Compound & Theory & Remark & Activation energy relative to the separately adsorbed reactants [eV] \\
\hline
elementary step *Al(CH$_3$)$_3$Cl + *RuCl(CO)$_3$ → *Ru(CH$_3$)Cl(CO)$_3$ + *Al(CH$_3$)$_2$Cl on the Ru(0001) surface & optB88-vdW//rev-vdW-DF2 & the same calculation in rev-vdW-DF2 missed its lab check; a bond is so stretched that an adsorbate may be little more than its pieces; close to its periodic image, so may depend on the cell's size; the barrier may be far too high, as the path may not begin at the reactant's lowest pose; the path may not begin at the reactant's pose; only an estimate, as no saddle converged & 2.19 \\